Simulation summary

Q: What does PBE give for a (100) slab of MoFeSi2 (space group P2_1) (13.9 Å slab) (remark: doubtful: it includes the strain energy of another functional's geometry)?
A: The specific surface energy is 2.7 J/m2.